Computed values

According to r2SCAN + T-matrix and Boltzmann transport, the F_P defect in zinc-blende AlP (1×10²⁰ cm⁻³ defects in the +2 charge state, F displaced from the lattice site on relaxation, without phonon–carrier scattering) (remark: this method missed its lab check on dopants that give free carriers; the defect's scattering is probably a little low) has a mean defect-induced phonon scattering rate at 1 THz of 0.40 ns⁻¹, a mean defect-induced phonon scattering rate at 1.5 THz of 2.4 ns⁻¹, a mean defect-induced phonon scattering rate at 2 THz of 10 ns⁻¹, a mean defect-induced phonon scattering rate at 3 THz of 100 ns⁻¹, a mean defect-induced phonon scattering rate at 4 THz of 140 ns⁻¹ and a mean defect-induced phonon scattering rate at 6 THz of 130 ns⁻¹.
According to r2SCAN + T-matrix and Boltzmann transport, the La_Si defect in 4H-SiC (1×10²⁰ cm⁻³ defects of charge -1 on quasi-cubic Si sites of the 4H lattice, ignoring scattering by free carriers) (remark: this method missed its lab check on dopants that give free carriers; the defect's scattering is probably a little low) has a mean defect-induced phonon scattering rate at 2 THz of 7.5 ns⁻¹, a mean defect-induced phonon scattering rate at 3 THz of 960 ns⁻¹, a mean defect-induced phonon scattering rate at 4 THz of 120 ns⁻¹, a mean defect-induced phonon scattering rate at 6 THz of 65 ns⁻¹, a mean defect-induced phonon scattering rate at 8 THz of 110 ns⁻¹ and a mean defect-induced phonon scattering rate at 12 THz of 100 ns⁻¹.
At the HSE06 (partly with r2SCAN force constants) + T-matrix and Boltzmann transport level, a vacancy on O's site in β-Ga2O3 (C2/m) (threefold (two tetrahedral Ga neighbors) O site, neutral, 1e20 defects/cm³) (remark: the same calculation in r2SCAN missed its lab check; the longest shear waves are probably too slow; a lower structure may have been missed; this charge state may not be the stable one) shows a mean defect-induced phonon scattering rate at 1 THz of 0.15 ns⁻¹.
According to r2SCAN + T-matrix and Boltzmann transport, Te on As's site in zinc-blende GaAs (F-43m) (charge +1, no free-carrier scattering, 1e20 defects/cm³) (remark: this method missed its lab check on dopants that give free carriers; the defect's scattering is probably a little low) has a mean defect-induced phonon scattering rate at 0.5 THz of 0.0099 ns⁻¹, a mean defect-induced phonon scattering rate at 1 THz of 0.23 ns⁻¹, a mean defect-induced phonon scattering rate at 1.5 THz of 3.1 ns⁻¹, a mean defect-induced phonon scattering rate at 2 THz of 29 ns⁻¹, a mean defect-induced phonon scattering rate at 3 THz of 15 ns⁻¹ and a mean defect-induced phonon scattering rate at 4 THz of 9.5 ns⁻¹.
According to r2SCAN + T-matrix and Boltzmann transport, the P_N defect in AlN (1 × 10²⁰ neutral defects per cubic centimeter) (remark: this method missed its lab check) has a mean defect-induced phonon scattering rate at 2 THz of 0.29 ns⁻¹, a mean defect-induced phonon scattering rate at 3 THz of 2.2 ns⁻¹, a mean defect-induced phonon scattering rate at 4 THz of 13 ns⁻¹, a mean defect-induced phonon scattering rate at 6 THz of 190 ns⁻¹, a mean defect-induced phonon scattering rate at 8 THz of 96 ns⁻¹ and a mean defect-induced phonon scattering rate at 12 THz of 78 ns⁻¹.
According to r2SCAN + T-matrix and Boltzmann transport, the Li_i defect in baddeleyite-type HfO2 (charge +1, defect conc. 1E20 cm-3, w/o free-carrier scattering) (remark: this method missed its lab check on dopants that give free carriers; the defect's scattering is probably a little low; the host's anharmonic force constants fit less well than usual) has a mean defect-induced phonon scattering rate at 1.5 THz of 0.86 ns⁻¹, a mean defect-induced phonon scattering rate at 2 THz of 3.0 ns⁻¹, a mean defect-induced phonon scattering rate at 3 THz of 34 ns⁻¹, a mean defect-induced phonon scattering rate at 4 THz of 37 ns⁻¹, a mean defect-induced phonon scattering rate at 6 THz of 67 ns⁻¹ and a mean defect-induced phonon scattering rate at 8 THz of 75 ns⁻¹.
According to PBEsol (partly with r2SCAN force constants) + T-matrix and Boltzmann transport, the N_i defect in zinc-blende BAs (charge +1, defect conc. 1E20 cm-3, w/o free-carrier scattering) (remark: the same calculation in r2SCAN missed its lab check on dopants that give free carriers; from a small supercell, whose images affect the defect strongly; rough, as an atom is too loosely held to be harmonic; rough, as its distortion may be an artifact of one k-point) has a mean defect-induced phonon scattering rate at 1.5 THz of 1.3 ns⁻¹, a mean defect-induced phonon scattering rate at 2 THz of 5.8 ns⁻¹, a mean defect-induced phonon scattering rate at 3 THz of 140 ns⁻¹, a mean defect-induced phonon scattering rate at 4 THz of 89 ns⁻¹, a mean defect-induced phonon scattering rate at 6 THz of 47 ns⁻¹ and a mean defect-induced phonon scattering rate at 8 THz of 44 ns⁻¹.
At the r2SCAN + T-matrix and Boltzmann transport level, interstitial Fe in bixbyite In2O3 (Ia-3) (charge +3, 5 unpaired electrons, no free-carrier scattering, 1e20 defects/cm³) (remark: this method missed its lab check on dopants that give free carriers; the defect's scattering is probably a little low; leaves out scattering by the defect's spin or reorientation) shows a mean defect-induced phonon scattering rate at 0.5 THz of 0.77 ns⁻¹, a mean defect-induced phonon scattering rate at 1 THz of 47 ns⁻¹, a mean defect-induced phonon scattering rate at 1.5 THz of 210 ns⁻¹, a mean defect-induced phonon scattering rate at 2 THz of 92 ns⁻¹, a mean defect-induced phonon scattering rate at 3 THz of 160 ns⁻¹ and a mean defect-induced phonon scattering rate at 4 THz of 150 ns⁻¹.
According to r2SCAN + T-matrix and Boltzmann transport, the Fe_Ge defect in zinc-blende Ge0.5Si0.5 (F-43m) (ordered configuration, -1 charge state, spin moment 1 μB, carrier scattering excluded, defect density 1e20 cm⁻³) (remark: this method missed its lab check on dopants that give free carriers; leaves out scattering by the defect's spin or reorientation; rough, as its electronic state depends on the k-points; the real, disordered material conducts heat much less well) has a mean defect-induced phonon scattering rate at 0.5 THz of 1.1 ns⁻¹, a mean defect-induced phonon scattering rate at 1 THz of 77 ns⁻¹, a mean defect-induced phonon scattering rate at 1.5 THz of 290 ns⁻¹, a mean defect-induced phonon scattering rate at 2 THz of 66 ns⁻¹, a mean defect-induced phonon scattering rate at 3 THz of 56 ns⁻¹ and a mean defect-induced phonon scattering rate at 4 THz of 59 ns⁻¹.
At the HSE06 (partly with r2SCAN force constants) + T-matrix and Boltzmann transport level, the F_Si defect in Si (uncharged, 1 unpaired e⁻, fluorine relaxed to a quasi-interstitial position beside the vacated site, 1E20 defects/cc) (remark: the same calculation in r2SCAN missed its lab check; leaves out scattering by the defect's spin or reorientation; rough, as its spin state depends on the k-points; rough, as an atom is too loosely held to be harmonic) shows a mean defect-induced phonon scattering rate at 1 THz of 0.93 ns⁻¹, a mean defect-induced phonon scattering rate at 1.5 THz of 10 ns⁻¹, a mean defect-induced phonon scattering rate at 2 THz of 280 ns⁻¹, a mean defect-induced phonon scattering rate at 3 THz of 140 ns⁻¹, a mean defect-induced phonon scattering rate at 4 THz of 160 ns⁻¹ and a mean defect-induced phonon scattering rate at 6 THz of 190 ns⁻¹.
At the PBEsol (partly with r2SCAN force constants) + T-matrix and Boltzmann transport level, O on As's site in zinc-blende AlAs (F-43m) (charge -1, O relaxed off the site, no free-carrier scattering, 1e20 defects/cm³) (remark: the same calculation in r2SCAN missed its lab check on dopants that give free carriers; the defect's scattering is probably a little low) shows a mean defect-induced phonon scattering rate at 0.5 THz of 0.068 ns⁻¹, a mean defect-induced phonon scattering rate at 1 THz of 1.3 ns⁻¹, a mean defect-induced phonon scattering rate at 1.5 THz of 9.1 ns⁻¹, a mean defect-induced phonon scattering rate at 2 THz of 47 ns⁻¹, a mean defect-induced phonon scattering rate at 3 THz of 110 ns⁻¹ and a mean defect-induced phonon scattering rate at 4 THz of 110 ns⁻¹.
At the r2SCAN + T-matrix and Boltzmann transport level, the Cu_i defect in alpha-Al2O3 (R-3c) (charge +1, defect conc. 1E20 cm-3, w/o free-carrier scattering) (remark: this method missed its lab check on dopants that give free carriers; the defect's scattering is probably a little low; rough, as an atom is too loosely held to be harmonic) shows a mean defect-induced phonon scattering rate at 2 THz of 4.7 ns⁻¹, a mean defect-induced phonon scattering rate at 3 THz of 7.3 ns⁻¹, a mean defect-induced phonon scattering rate at 4 THz of 78 ns⁻¹, a mean defect-induced phonon scattering rate at 6 THz of 94 ns⁻¹, a mean defect-induced phonon scattering rate at 8 THz of 120 ns⁻¹ and a mean defect-induced phonon scattering rate at 12 THz of 150 ns⁻¹.
At the PBEsol (partly with r2SCAN force constants) + T-matrix and Boltzmann transport level, the Na_Sn defect in tetragonal rutile SnO2 (charge -3, defect conc. 1E20 cm-3, w/o free-carrier scattering) (remark: the same calculation in r2SCAN missed its lab check on dopants that give free carriers; the defect's scattering is probably a little low; the change in the bonds probably reaches beyond the atoms calculated) shows a mean defect-induced phonon scattering rate at 1.5 THz of 2.1 ns⁻¹, a mean defect-induced phonon scattering rate at 2 THz of 7.1 ns⁻¹, a mean defect-induced phonon scattering rate at 3 THz of 78 ns⁻¹, a mean defect-induced phonon scattering rate at 4 THz of 130 ns⁻¹, a mean defect-induced phonon scattering rate at 6 THz of 150 ns⁻¹ and a mean defect-induced phonon scattering rate at 8 THz of 110 ns⁻¹.
According to HSE06 (partly with r2SCAN force constants) + T-matrix and Boltzmann transport, As on Zr's site in monoclinic ZrO2 (P21/c) (charge -1, no free-carrier scattering, 1e20 defects/cm³) (remark: the same calculation in r2SCAN missed its lab check on dopants that give free carriers; the defect's scattering is probably a little low; the host's anharmonic force constants fit less well than usual) has a mean defect-induced phonon scattering rate at 1.5 THz of 0.83 ns⁻¹, a mean defect-induced phonon scattering rate at 2 THz of 2.9 ns⁻¹, a mean defect-induced phonon scattering rate at 3 THz of 23 ns⁻¹, a mean defect-induced phonon scattering rate at 4 THz of 58 ns⁻¹, a mean defect-induced phonon scattering rate at 6 THz of 77 ns⁻¹ and a mean defect-induced phonon scattering rate at 8 THz of 100 ns⁻¹.
According to HSE06 (partly with r2SCAN force constants) + T-matrix and Boltzmann transport, the Sb_Zn defect in ZnO (charge +3, defect conc. 1E20 cm-3, w/o free-carrier scattering) (remark: the same calculation in r2SCAN missed its lab check on dopants that give free carriers; the defect's scattering is probably a little low; the change in the bonds probably reaches beyond the atoms calculated) has a mean defect-induced phonon scattering rate at 1.5 THz of 13 ns⁻¹, a mean defect-induced phonon scattering rate at 2 THz of 69 ns⁻¹, a mean defect-induced phonon scattering rate at 3 THz of 120 ns⁻¹ and a mean defect-induced phonon scattering rate at 4 THz of 110 ns⁻¹.
According to r2SCAN + T-matrix and Boltzmann transport, the Ni_C defect in diamond (C) (1 × 10²⁰ cm⁻³ defects in the +1 charge state, 1 unpaired electron each, excluding scattering by free carriers) (remark: this method missed its lab check on dopants that give free carriers; leaves out scattering by the defect's spin or reorientation; rough, as its spin state depends on the k-points; rough, as a distortion around the defect is nearly unstable) has a mean defect-induced phonon scattering rate at 4 THz of 64 ns⁻¹, a mean defect-induced phonon scattering rate at 6 THz of 34 ns⁻¹, a mean defect-induced phonon scattering rate at 8 THz of 270 ns⁻¹, a mean defect-induced phonon scattering rate at 12 THz of 190 ns⁻¹, a mean defect-induced phonon scattering rate at 16 THz of 160 ns⁻¹ and a mean defect-induced phonon scattering rate at 24 THz of 120 ns⁻¹.
At the PBEsol (partly with r2SCAN force constants) + T-matrix and Boltzmann transport level, the Sc_Ga defect in GaN (1 × 10²⁰ neutral defects per cubic centimeter) (remark: the same calculation in r2SCAN missed its lab check; from a small supercell, whose images affect the defect strongly) shows a mean defect-induced phonon scattering rate at 1 THz of 0.076 ns⁻¹, a mean defect-induced phonon scattering rate at 1.5 THz of 0.37 ns⁻¹, a mean defect-induced phonon scattering rate at 2 THz of 1.2 ns⁻¹, a mean defect-induced phonon scattering rate at 3 THz of 5.9 ns⁻¹, a mean defect-induced phonon scattering rate at 4 THz of 18 ns⁻¹ and a mean defect-induced phonon scattering rate at 6 THz of 12 ns⁻¹.
At the PBEsol (partly with r2SCAN force constants) + T-matrix and Boltzmann transport level, the P vacancy in GaP (charge +1, defect conc. 1E20 cm-3, w/o free-carrier scattering) (remark: the same calculation in r2SCAN missed its lab check on dopants that give free carriers; the defect's scattering is probably a little low; a lower structure may have been missed; this charge state may not be the stable one; rough, as an atom is too loosely held to be harmonic) shows a mean defect-induced phonon scattering rate at 0.5 THz of 0.72 ns⁻¹, a mean defect-induced phonon scattering rate at 1 THz of 140 ns⁻¹, a mean defect-induced phonon scattering rate at 1.5 THz of 54 ns⁻¹, a mean defect-induced phonon scattering rate at 2 THz of 30 ns⁻¹ and a mean defect-induced phonon scattering rate at 3 THz of 77 ns⁻¹.
According to HSE06 (partly with r2SCAN force constants) + T-matrix and Boltzmann transport, Fe on Zn's site in ZnInGaO4 (R3m) (ordered model, charge +2, 4 unpaired electrons, no free-carrier scattering, 1e20 defects/cm³) (remark: the same calculation in r2SCAN missed its lab check on dopants that give free carriers; the defect's scattering is probably a little low; leaves out scattering by the defect's spin or reorientation; the real, disordered material conducts heat much less well) has a mean defect-induced phonon scattering rate at 0.5 THz of 0.033 ns⁻¹, a mean defect-induced phonon scattering rate at 1 THz of 0.48 ns⁻¹, a mean defect-induced phonon scattering rate at 1.5 THz of 2.8 ns⁻¹, a mean defect-induced phonon scattering rate at 2 THz of 16 ns⁻¹, a mean defect-induced phonon scattering rate at 3 THz of 61 ns⁻¹ and a mean defect-induced phonon scattering rate at 4 THz of 61 ns⁻¹.
According to PBEsol (partly with r2SCAN force constants) + T-matrix and Boltzmann transport, the Si_P defect in zinc-blende BP (F-43m) (charge -1, defect conc. 1E20 cm-3, w/o free-carrier scattering) (remark: the same calculation in r2SCAN missed its lab check on dopants that give free carriers; the change in the bonds probably reaches beyond the atoms calculated) has a mean defect-induced phonon scattering rate at 1.5 THz of 0.0021 ns⁻¹, a mean defect-induced phonon scattering rate at 2 THz of 0.0064 ns⁻¹, a mean defect-induced phonon scattering rate at 3 THz of 0.031 ns⁻¹, a mean defect-induced phonon scattering rate at 4 THz of 0.10 ns⁻¹, a mean defect-induced phonon scattering rate at 6 THz of 1.6 ns⁻¹ and a mean defect-induced phonon scattering rate at 8 THz of 8.4 ns⁻¹.
At the r2SCAN + T-matrix and Boltzmann transport level, the F_P defect in InP (neutral, off-site F, vacancy–interstitial-like, defect concentration 1×10²⁰ cm⁻³) (remark: this method missed its lab check; rough, as an atom is too loosely held to be harmonic) shows a mean defect-induced phonon scattering rate at 0.5 THz of 0.37 ns⁻¹, a mean defect-induced phonon scattering rate at 1 THz of 17 ns⁻¹, a mean defect-induced phonon scattering rate at 1.5 THz of 75 ns⁻¹, a mean defect-induced phonon scattering rate at 2 THz of 62 ns⁻¹ and a mean defect-induced phonon scattering rate at 3 THz of 95 ns⁻¹.